First-principles data

a-SiO$_{2}$ slab with 4.1 surface OH per nm², reaction O-H* + Ru(cymene)(chd) → O-Ru(chd)(cymene·H)* (Ru(cymene)(chd) = (1,3-cyclohexadiene)(p-cymene)ruthenium) at a full inhibitor layer of (dimethylamino)trimethylsilane (bound by SiMe3(NMe2) + H* → SiC3H9* + C2H7N; 2.8 per nm²), 1.45 nm² cell, gas at 10 Pa by transition-state theory on HSE06-D3(BJ)//r2SCAN+rVV10 (remark: not checked against measurements; from a constrained structure, not a true saddle; includes a rearrangement of the surface; one patch of a glass that a learned potential made; the final products' energy is unknown; the slab has a lower form; with estimated vibrations) → log10(r$_{net}$ / s⁻¹) per site at 150 °C, competing reactions neglected -52.4, log10(r$_{net}$ / s⁻¹) per site at 250 °C, competing reactions neglected -42.9, log10(r$_{net}$ / s⁻¹) per site at 350 °C, competing reactions neglected -36.5
a-Al$_{2}$O$_{3}$ slab with 7.2 surface OH per nm², reaction [C6H5N]H* + AlMe3 → [C6H5N]AlMe2* + CH4 (AlMe3 = trimethylaluminium) at a full inhibitor layer of aniline (bound by aniline + OH* → C6H6N* + H2O; 4.5 per nm²), less one molecule per cell,, 1.11 nm² cell, gas at 10 Pa by transition-state theory on rev-vdW-DF2//r2SCAN+rVV10 (remark: not checked against measurements; one patch of a glass that a learned potential made; the slab has a lower form; with estimated vibrations) → log10(r$_{net}$ / s⁻¹) per site at 150 °C, competing reactions neglected -3.6, log10(r$_{net}$ / s⁻¹) per site at 250 °C, competing reactions neglected -3.4, log10(r$_{net}$ / s⁻¹) per site at 350 °C, competing reactions neglected -3.3
clean W(110), reaction Hf(OtBu)4 → C16H35HfO4* + H* (by C-H scission; Hf(OtBu)4 = tetrakis(tert-butoxo)hafnium) at a full inhibitor layer of bis(dimethylamino)dimethylsilane (bound by SiMe2(NMe2)2 → SiC4H12N* + C2H6N*; 1.3 per nm²), less one molecule per cell,, 1.48 nm² cell, gas at 10 Pa by transition-state theory on optB88-vdW//r2SCAN+rVV10 (remark: not checked against measurements; assumes that the H is carried off; crowded by its periodic images; with estimated vibrations) → log10(r$_{net}$ / s⁻¹) per site at 150 °C, competing reactions neglected -2.9, log10(r$_{net}$ / s⁻¹) per site at 250 °C, competing reactions neglected -3.8, log10(r$_{net}$ / s⁻¹) per site at 350 °C, competing reactions neglected -4.3
amorphous Si3N4 with 4.3 NH2 and 4.3 NH per nm², reaction N-[C2H6ClSi]* + Hf(NMe2)4 → N-Hf(NMe2)3* + [C2H6ClSi]NMe2 (Hf(NMe2)4 = tetrakis(dimethylamido)hafnium) at a full inhibitor layer of dichlorodimethylsilane (bound by SiMe2Cl2 + H* → SiC2H6Cl* + HCl; 2.6 per nm²), less one molecule per cell,, 1.16 nm² cell, gas at 10 Pa by transition-state theory on rev-vdW-DF2//r2SCAN+rVV10 (remark: not checked against measurements; a higher saddle may lie on the way; an unconfirmed saddle; its edge-sharing tetrahedra may be unusually reactive; one patch of a glass that a learned potential made; the slab has a lower form; with estimated vibrations) → log10(r$_{net}$ / s⁻¹) per site at 150 °C, competing reactions neglected -33.7, log10(r$_{net}$ / s⁻¹) per site at 250 °C, competing reactions neglected -28.5, log10(r$_{net}$ / s⁻¹) per site at 350 °C, competing reactions neglected -24.9
clean Ru(0001), reaction C4H7O* + H2O → butanal + OH* at a full inhibitor layer of butanal (bound by butanal → C4H7O* + ½ H2; 3.8 per nm²), 1.57 nm² cell, gas at 10 Pa by transition-state theory on optB88-vdW//r2SCAN+rVV10 (remark: r2SCAN+rVV10 missed its lab check on layers' densities and losses; includes a rearrangement of the surface; the loss may only thin the layer) → log10(r$_{net}$ / s⁻¹) per site at 150 °C, competing reactions neglected -1.5, log10(r$_{net}$ / s⁻¹) per site at 250 °C, competing reactions neglected -1.1, log10(r$_{net}$ / s⁻¹) per site at 350 °C, competing reactions neglected -0.9, log10(r$_{net}$ / s⁻¹) per site at 450 °C, competing reactions neglected -0.7
a-TiO$_{2}$ slab with 4.1 surface OH per nm², reaction Ru(cymene)(chd) → Ru(cymene)* + chd (Ru(cymene)(chd) = (1,3-cyclohexadiene)(p-cymene)ruthenium), 1.46 nm² cell, gas at 10 Pa by transition-state theory on optB88-vdW//r2SCAN+rVV10 (remark: r2SCAN+rVV10 missed its lab check on sticking probabilities; a higher saddle may lie on the way; a lower path may exist; a spin crossing wasn't calculated; one patch of a glass that a learned potential made; the saddle covers only part of the step; with estimated vibrations) → log10(r$_{net}$ / s⁻¹) per site at 150 °C, competing reactions neglected -10.6, log10(r$_{net}$ / s⁻¹) per site at 250 °C, competing reactions neglected -6.5, log10(r$_{net}$ / s⁻¹) per site at 350 °C, competing reactions neglected -5.4, log10(r$_{net}$ / s⁻¹) per site at 450 °C, competing reactions neglected -4.7